Simulation summary

| compound | symmetry | system | method | remark | ¹⁴N isotropic hyperfine coupling constant [MHz] | axial part b of the ¹⁴N hyperfine interaction (A∥ = a_iso + 2b) [MHz] |
|---|---|---|---|---|---|---|
| wurtzite AlN | P63mc | Se on N's site, charge 0, spin 1/2, about Cs symmetry, nucleus: N with 4 Al at 1.88 to 1.89 Å, 1.89 Å from the atom with the most spin | r²SCAN on HSE06 geometries | in a test radical the isotropic part was over 25% off the all-electron value | 25.7 | 1.30 |
| hexagonal boron nitride | - | C_B-V_N associate, at the measured lattice, charge -1, spin 1/2, about C1 symmetry, nucleus: N with 2 B at 1.47 to 1.56 Å and 1 C at 1.60 Å, 1.6 Å from the atom with the most spin | r²SCAN on HSE06 geometries | this charge is never the stable one; in a test radical the isotropic part was over 25% off the all-electron value | 1.25 | 3.12 |